Calculated properties

At the MACE-MPA-0 (machine-learned potential) level, a neutral Ca vacancy in CaSiF6 (space group R-3) (32-atom cell, from the pure elements) shows a formation energy of 12.47 eV.

At the SCAN+rVV10 level, a neutral Bi vacancy (site 1 of 2) in LiRuBi2O6 (space group R3) (30-atom cell, from the pure elements) (remark: not the ground state; doubtful: it includes the strain energy of another functional's geometry) shows a formation energy of 4.69 eV.